Q: What does r²SCAN give for Sc4GeAs2Se (P2/m)?
A: The unit cell dimension a is 6.711 Å, the lattice constant b is 3.866 Å, the cell parameter along the c axis is 6.736 Å and the cell angle beta (conventional cell) is 109.2 °.